Q: What does r²SCAN+rVV10 give for ordered Hf0.5Zr0.25Ti0.25Te2 (space group #12)?
A: The cell volume per atom is 30.0 A^3/atom.

Task: estimate the HSE06 result for LaYInGa(110) (space group #216) (film 7.9 angstroms in thickness).
Answer: density of states within about 0.2 eV of the Fermi energy 0.908 states/eV per atom

Q: What does HSE06 give for a thin (110)-oriented layer of TaNiGa (t ≈ 12 Å, outermost Ga atoms replaced with Sn)?
A: The density of states within about 0.2 eV of the Fermi energy is 0.522 states/eV per atom.

Task: estimate the HSE06 result for a thin (001)-oriented layer of MgRuO4 (~8 Å slab cut parallel to {101} of the tetragonal parent structure, with Se occupying the outermost O sites).
Answer: maximum site-projected spin moment 1.109 Bohr magnetons

Q: What does r²SCAN+rVV10 give for SrCoAsO6(11-20) (space group #149) (film 4.9 angstroms in thickness)?
A: The surface energy per unit area is 0.78 J/m².

Task: estimate the r²SCAN+SOC result for a neutral C interstitial in La3Cu4P4 (space group Immm) (33-atom cell).
Answer: density of states within about 0.4 eV of the Fermi energy 0.317 states/eV per atom

Task: estimate the r²SCAN result for Nb_Hf (site 2 of 3) in Hf3W3C4Si2 (space group #156) (11.1% Nb doping) (remark: doubtful: the cells may differ in a second way, such as a distortion that only some of them made, so their differences needn't come from the stated change).
Answer: density of states within about 0.4 eV of the Fermi energy 0.351 states/eV per atom

Task: estimate the r²SCAN result for ScPdCuSn (space group #216).
Answer: lattice constant a 6.465 Å

Task: estimate the LDA result for TiMoCu(100) (space group #129) (film 7.8 angstroms in thickness).
Answer: electron work function 3.94 eV

Q: What does LDA give for V3Mo2Rh(110) (space group #123) (film 4.3 angstroms in thickness)?
A: The density of states within about 0.2 eV of the Fermi energy is 1.377 states/eV per atom.

Q: What does EV93 give for AcScTeO6 (space group #149)?
A: The direction-averaged optical dielectric constant is 3.656, the static refractive index n(0) averaged over directions is 1.912 and the birefringence n_∥ − n_⊥ relative to the optic axis is -0.101.

Task: estimate the PBEsol result for Sc4PtNi2Au(10-10) (space group #166) (film 5.3 angstroms in thickness).
Answer: electron work function 3.42 eV